Simulation summary

| crystal | symmetry | system | functional | remark | result |
|---|---|---|---|---|---|
| amorphous Ga-Zn-O with Ga:Zn = 5:1 | - | O atom (bonded to 3 Ga; 2.50 Å from the defect) at an O vacancy with one H 2.0 Å away (charge -1; as H on metal; the missing O was bonded to 3 Ga; the metals nearest to the vacant site are Ga at 1.2 Å, Ga at 1.5 Å, Ga at 2.9 Å, Ga at 3.3 Å and Ga at 3.5 Å) | r2SCAN | not checked against measurements; a learned potential made the glass; metals trap two of the electrons; includes a lasting rearrangement of the glass; without the cell's charged background, about 0.2 eV higher per unit of positive charge; with the core hole its sign may differ | initial-state contribution to the O 1s binding energy shift from the average over O atoms in the defect-free film 0.08 eV; initial-state O 1s core-level binding energy shift relative to the same atom in the defect-free structure -0.28 eV |
| α-cristobalite SiO2(101) surface with 4.9 single silanol groups per nm² | - | band of the O-H stretch of weakly hydrogen-bonded OH bonded to Si (the higher in wavenumber of 2 such; 3 modes per cell) at the reacting site before the step O-H* + HfCl4 → O-HfCl3* + HCl, lateral cell size 1.6 nm² | PBEsol | not checked against measurements | infrared intensity per cell for polarization perpendicular to the surface 4.5 km/mol |
| ordered Hf0.5Zr0.5O2 | Pc, #7 | Au dopant on a Hf site, polar orthorhombic phase, Hf and Zr in alternate (001) planes, charge -2, spin 1/2, about C1 symmetry, nucleus: O with 1 Hf at 2.01 Å, 1 Zr at 2.10 Å and 1 Au at 2.16 Å, 2.16 Å from the atom with the most spin | HSE06 | - | l = 1 component of the spin population in the atom's PAW sphere 0.095 electrons |
| wurtzite GaN | P63mc | P on N's site next to a vacancy of Ga, charge -3, Cs symmetry, local vibrational mode: the 2nd highest of 3, in a phonon gap | r2SCAN | - | fractional contribution of the defect's phosphorus atom to the kinetic energy of the mode 0.72; fraction of the mode's kinetic energy on a Ga atom 2.23 Å from the defect's P atom (larger fraction of 2 such atoms) 0.16; mode KE fraction on one Ga at 2.23 Å from defect P (lower of 2 values) 0.07; angle between the c axis and the displacement of the defect P atom 72 deg |